monoclinic CsKNH5 in #8 was studied in hybrid DFT (HSE06), where its theoretical VBM–CBM gap equals 4.23 eV.